tetragonal ordered Zr0.5Hf0.5O2(100) surface [I-4m2], 4.0 Å thin film
functional: PBE
mean distance to the closest neighbouring atom: 2.007 Å
slab thickness between the outermost nuclei: 3.845 Å
separation of the closest pair of atoms: 1.946 Å

rhombohedral C2SiV(11-20) surface [R3m], 7.7 Å thin film
functional: PBEsol
mean distance to the closest neighbouring atom: 1.854 Å
slab thickness between the outermost nuclei: 6.216 Å
separation of the closest pair of atoms: 1.795 Å

O3SSn4, sheet
functional: PBEsol
mean distance to the closest neighbouring atom: 2.186 Å
thickness d from the bottommost to the topmost atom: 2.745 Å
lattice constant a: 6.840 Å
length of lattice vector b: 9.066 Å
mean interatomic distance between oxygen and its 3 nearest neighbouring atoms: 2.144 Å
mean interatomic distance between sulfur and its 3 nearest neighbouring atoms: 2.557 Å

fcc Ni(110) surface, 6.2 Å thin film
functional: PBE
mean distance to the closest neighbouring atom: 2.402 Å
slab thickness between the outermost nuclei: 4.780 Å
separation of the closest pair of atoms: 2.390 Å